LDA (CP2K, unrelaxed, minimal basis) predicts that a (10-14) grain boundary in Ru, second form has a specific resistance of 0.3879 fΩ m².